{"formula": "Cd3S2Se", "sg": "Pmn21", "xc": "PET-OMAD-S (machine-learned potential)", "formation energy [eV per atom]": -0.61}
{"formula": "CuHg₂TlTe₄", "sg": "Cm, No. 8", "xc": "DFT (LDA)", "formation energy [eV per atom]": -0.08}
{"formula": "ordered Ti₃ZnAl₀.₅In₁.₅", "sg": "I4mm, No. 107", "xc": "r2SCAN+SOC", "remark": "doubtful: it includes the strain energy of another functional's geometry", "formation energy [eV per atom]": -0.27}
{"formula": "NaMgZnBO₃Br₂", "sg": "R3, No. 146", "xc": "SevenNet-l3i5 (machine-learned potential)", "formation energy [eV per atom]": -1.99}
{"formula": "BaPtH₂", "sg": "R-3m, No. 166", "xc": "RPA@r2SCAN", "formation energy [eV per atom]": -0.63}
{"formula": "Lu2CrO6", "sg": "I-42m", "xc": "DFT-HSE06", "formation energy [eV per atom]": -2.69}
{"formula": "Cu₂HgIn₂Se₅", "sg": "Cm, No. 8", "xc": "SCAN", "remark": "doubtful: it includes the strain energy of another functional's geometry", "formation energy [eV per atom]": -0.44}
{"formula": "ordered Na₀.₅Li₀.₅CaAs₀.₅P₀.₅", "sg": "Pm, No. 6", "case": "2 + 2 superlattice", "xc": "DFT-PBEsol", "formation energy [eV per atom]": -0.89}
{"formula": "K₃RbBeP₂", "sg": "R3m, No. 160", "xc": "r2SCAN+D3(BJ)", "formation energy [eV per atom]": -0.51}
{"formula": "In₃P₂Sb", "sg": "Imm2, No. 44", "xc": "DFT-HSE06", "remark": "doubtful: it includes the strain energy of another functional's geometry", "formation energy [eV per atom]": -0.27}
{"formula": "MgVN₂", "sg": "R-3m, No. 166", "xc": "DFT-PBEsol", "formation energy [eV per atom]": -1.13}
{"formula": "Ru₃RhAl₄", "sg": "Cmmm, No. 65", "xc": "SCAN", "remark": "doubtful: it includes the strain energy of another functional's geometry", "formation energy [eV per atom]": -0.99}
{"formula": "CaNiSn₂Ge", "sg": "I4mm, No. 107", "xc": "DFT-HSE06", "formation energy [eV per atom]": -0.39}
{"formula": "ZrSnTe₄", "sg": "P2/m, No. 10", "xc": "HSE06+D3(BJ)", "formation energy [eV per atom]": -0.55}
{"formula": "ScCo₂Hf", "sg": "Fm-3m, No. 225", "xc": "DFT-PBEsol", "formation energy [eV per atom]": -0.40}
{"formula": "Sc₄As₃N", "sg": "Pm-3m, No. 221", "xc": "revTPSS", "remark": "doubtful: it includes the strain energy of another functional's geometry", "formation energy [eV per atom]": -1.26}